intermetallic Cr₃MnAl₂ (P4mm) (constrained to the Cr₃MnGa₂ lattice) was studied in DFT-HSE06, where its electronic DOS in a window of about ±0.2 eV centered on the Fermi energy equals 0.449 states/eV per atom.

A15 V₃Si (Pm3̄n) (uniaxial [110] strain of -3%, laterally clamped) was studied in DFT-HSE06, where its electronic DOS in a window of about ±0.2 eV centered on the Fermi energy equals 0.828 states/eV per atom, its energy difference ΔE with respect to the unstrained lattice equals 4.131 meV atom⁻¹ and its uniaxial stress (+ tensile, − compressive) equals -6.351 GPa.

In₂H₂IBr₃ (P3m1) (constrained to the Sc₂H₂IBr₃ lattice) was studied in MS2, where its electronic DOS in a window of about ±0.2 eV centered on the Fermi energy equals 0.158 states/eV per atom.

intermetallic CaZn₂ (Imma) was studied in HISS, where its electronic DOS in a window of about ±0.2 eV centered on the Fermi energy equals 0.389 states/eV per atom.

Within DFT (LDA), Sr2TiNbO6 (I4/m) (on the lattice of Sr2AlNbO6) is found to have an electronic DOS in a window of about ±0.2 eV centered on the Fermi energy of 0.193 states/eV per atom.

intermetallic MgZr₂Rh (P4mm) (4.5 GPa) was studied in DFT-r2SCAN, where its electronic DOS in a window of about ±0.2 eV centered on the Fermi energy equals 0.443 states/eV per atom and its mean carrier speed at the Fermi energy equals 4.339 10⁵ m/s.

Si4C3Ge (P-43m) (at 3 GPa) was studied in WC+SOC, where its electronic DOS in a window of about ±0.2 eV centered on the Fermi energy equals 0.135 states/eV per atom.

Within rSCAN, SrMgZn3 (I-4m2) is found to have an electronic DOS in a window of about ±0.2 eV centered on the Fermi energy of 0.530 states/eV per atom.

intermetallic MoAu₃Zn₂ (P4/mmm) (constrained to the MoRh₃Zn₂ lattice) was studied in LAK, where its electronic DOS in a window of about ±0.2 eV centered on the Fermi energy equals 0.397 states/eV per atom.

Within DFT-HSE06, RuCoAl2 (Fm-3m) is found to have an electronic DOS in a window of about ±0.2 eV centered on the Fermi energy of 0.227 states/eV per atom and a mean carrier speed at the Fermi energy of 9.746 10⁵ m/s.

Within vdW-DF3-opt1, iron silicide (FeSi₂) (P4/mmm) is found to have an electronic DOS in a window of about ±0.2 eV centered on the Fermi energy of 0.403 states/eV per atom and a mean carrier speed at the Fermi energy of 2.329 10⁵ m/s.

Measurements on VPt3 (phase not stated) find an ordered moment of 1 μB (for V, 1.7 K, atomically ordered). D022 VPt3 (I4/mmm) was studied in DFT-HSE06, where its electronic DOS in a window of about ±0.2 eV centered on the Fermi energy equals 0.592 states/eV per atom, its DOS spin polarization near EF equals 55.61 % and its maximum site-projected spin moment equals 1.900 μB.

InB₃N₃As (P3m1) was studied in DFT-HSE06 (remark: doubtful: it relaxed to a cell whose proportions differ from the given one's by over 8%), where its electronic DOS in a window of about ±0.2 eV centered on the Fermi energy equals 0.080 states/eV per atom.

intermetallic YZrPt₄Al₂ (P6̄m2) was studied in DFT (LDA), where its electronic DOS in a window of about ±0.2 eV centered on the Fermi energy equals 0.565 states/eV per atom.

intermetallic In₂CuAg (Pm) was studied in DFT-r2SCAN, where its electronic DOS in a window of about ±0.2 eV centered on the Fermi energy equals 0.332 states/eV per atom.

Within vdW-DF2, intermetallic SrLa₂Hg₃ (P4/mmm) ([100]–[001] shear strain: +3%) is found to have an electronic DOS in a window of about ±0.2 eV centered on the Fermi energy of 0.998 states/eV per atom, an energy difference ΔE with respect to the unstrained lattice of 1.788 meV atom⁻¹ and a shear stress τ of 0.598 GPa.

Within DFT (LDA), intermetallic VPt₂Al (Fm3̄m) is found to have an electronic DOS in a window of about ±0.2 eV centered on the Fermi energy of 1.224 states/eV per atom, a mean carrier speed at the Fermi energy of 2.577 10⁵ m/s, a DOS spin polarization near EF of 48.13 % and a maximum site-projected spin moment of 1.307 μB.

intermetallic ZrZnAl₂ (P4/mmm) (constrained to the ZrAuAl₂ lattice) was studied in MS-PBEl, where its electronic DOS in a window of about ±0.2 eV centered on the Fermi energy equals 0.257 states/eV per atom.

AuPd (Pmmn) (on the lattice of AuCu) was studied in DFT (LDA), where its electronic DOS in a window of about ±0.2 eV centered on the Fermi energy equals 0.718 states/eV per atom and its mean carrier speed at the Fermi energy equals 4.344 10⁵ m/s.

Li₂Cd₂PBi (R3m) was studied in PBEsol+D3, where its electronic DOS in a window of about ±0.2 eV centered on the Fermi energy equals 0.051 states/eV per atom.

Within r²SCAN-L, vanadium palladium carbide (V₂PdC) (R3m) is found to have an electronic DOS in a window of about ±0.2 eV centered on the Fermi energy of 0.880 states/eV per atom and a mean carrier speed at the Fermi energy of 2.365 10⁵ m/s.

Within DFT-r2SCAN, intermetallic Ta₄NbW (C2/m) ((010)-plane biaxial strain: +0.8%) is found to have an electronic DOS in a window of about ±0.2 eV centered on the Fermi energy of 1.113 states/eV per atom, an energy difference ΔE with respect to the unstrained lattice of 2.292 meV atom⁻¹ and a mean in-plane stress (negative in compression) of 2.396 GPa.

intermetallic NbCoGa₂ (P4/mmm) (ε_[100] = -2%, uniaxial) was studied in DFT-r2SCAN, where its electronic DOS in a window of about ±0.2 eV centered on the Fermi energy equals 0.403 states/eV per atom, its mean carrier speed at the Fermi energy equals 4.905 10⁵ m/s, its DOS spin polarization near EF equals -0.54 %, its maximum site-projected spin moment equals 0.792 μB, its energy difference ΔE with respect to the unstrained lattice equals 3.518 meV atom⁻¹ and its uniaxial stress (+ tensile, − compressive) equals -4.105 GPa.

Within r²SCAN-L, barium tantalum tin oxide (Ba₂TaSnO₆) (P4/mmm) (8 GPa) is found to have an electronic DOS in a window of about ±0.2 eV centered on the Fermi energy of 0.248 states/eV per atom.